Computed values

Crystal & System & Functional & Si-Ge internuclear distance across the new bond in the optimized product structure [Å] & Cl-Ge internuclear distance across the new bond in the optimized product structure [Å] \\
\hline
Ge(110) surface with all other surface sites capped by H & reaction SiCl4(g) → SiCl3* + Cl* (dissociative adsorption) at two bonded surface atoms (bare Ge and bare Ge), 1.36 nm² cell & r²SCAN+rVV10 & 2.42 & 2.20 \\